With N12-SX, we obtain for Na2AuAs (space group Cmcm) a calculated VBM–CBM gap of 0.61 eV.

Calculations on Zr2CuAl2 (space group P4/mbm) with HSE06 hybrid DFT (remark: doubtful: it includes the strain energy of another functional's geometry) yield an E_f of -0.42 eV/atom.

Calculations on MgH4O2I2 (space group C2/m) with r2SCAN+D3(BJ) yield a directionally averaged hole effective mass (harmonic mean) of 0.936 m₀.

With r2SCAN+D3(BJ), we obtain for Al4SeS3Cl4 (space group P3m1) a highest zone-center phonon frequency of the computed cell of 581.6 cm-1 and an alloy formation enthalpy from the P3m1 parent compounds AlSCl and AlSeCl of 2.034 meV/atom.